crystal & symmetry & case & theory & remark & result \\
\hline
MgMoO4 & Cmcm & neutral Mg vacancy, 36-atom cell & BEEF-vdW & - & net μ_spin per cell 2 μB; max. atomic spin moment m_s 0.439 μB \\
TiNi5Si & P4/mmm & neutral Ni-on-Ti antisite, 28-atom cell & HSEsol & - & electronic DOS in a window of about ±0.4 eV centered on the Fermi energy 0.150 states/eV per atom; spin polarization near the Fermi level -1.28 %; net μ_spin per cell 2.006 μB; max. atomic spin moment m_s 1.373 μB \\
Bi3SeS3 & P2_1/m, monoclinic & As-for-Se substitution, 1 in 4 & HSE06 hybrid DFT & - & electronic DOS in a window of about ±0.4 eV centered on the Fermi energy 0.238 states/eV per atom \\
Hf2Zr2Zn2In5 & Pm, monoclinic & - & PET-OMat-S (machine-learned potential) & - & G_H 47.23 GPa; Hill Young's modulus E_H 120.1 GPa; enthalpy of mixing ΔH_mix from the P2/m end members Zr4Zn2In5 and Hf4Zn2In5 0.598 meV/atom; Hill-averaged Poisson ratio 0.272; longitudinal sound speed in the polycrystalline material 4.107 km s⁻¹; transverse elastic wave velocity in the polycrystal 2.300 km s⁻¹ \\
ordered Sn0.0625Ge0.5625Si0.375 & R3m, rhombohedral & neutral vacancy on the Si sublattice (site 1 of 6), 48-atom cell & GFN1-xTB (tight binding) & - & calculated E_gap (HOMO-LUMO) 0.000 eV \\
CoC4N2H8O4 & C2/m, monoclinic & - & HISS & - & max. atomic spin moment m_s 2.731 μB \\
Fe6Mn2Co & R-3 & - & MS0 & - & calculated E_g 0.00 eV \\
CaYAgCu & F-43m, cubic & Zn-for-Ag substitution, 1 in 8 & r²SCAN+rVV10+SOC & - & substitutional energy -0.06 eV \\
Rb2LiCdF6 & Fm-3m, cubic & - & WC & - & electronic DOS in a window of about ±0.4 eV centered on the Fermi energy 0.594 states/eV per atom \\
Mo3Ga4 & Immm, orthorhombic & - & optPBE-vdW & doubtful: it includes the strain energy of another functional's geometry & enthalpy of formation 0.12 eV per atom \\
Mg8Au3Sn2 & Cmmm, orthorhombic & (010) slab, 13.7 Å film & optB88-vdW & - & calculated E_g 0.00 eV \\
Pb3Cu2In2 & P2/m, monoclinic & - & r2SCAN meta-GGA & - & electronic DOS in a window of about ±0.4 eV centered on the Fermi energy 0.381 states/eV per atom \\
IrRh & Pmmn, orthorhombic & (010) slab, 11.4 Å film & HSE06 hybrid DFT & - & calculated E_g 0.00 eV \\
TiVCrMn & P4mm, tetragonal & (110) slab, 6.1 Å film & vdW-DF2 & doubtful: it includes the strain energy of another functional's geometry & surface energy σ 2.15 J m⁻² \\
RbLiCd3O4 & Cm & (010) surface, 5.5 Å film & DFT (PBEsol) & - & electron affinity 3.74 eV \\
Sc4NiPt3Se14 & R-3m & - & PET-OMat-S (machine-learned potential) & - & G_H 31.29 GPa; Hill Young's modulus E_H 83.72 GPa; highest Γ-point phonon frequency of the simulation cell 258.6 cm^-1; enthalpy of mixing ΔH_mix from the Fd-3m end members Sc2Ni2Se7 and Sc2Pt2Se7 1.654 meV/atom; Hill-averaged Poisson ratio 0.338; longitudinal sound speed in the polycrystalline material 4.412 km s⁻¹ \\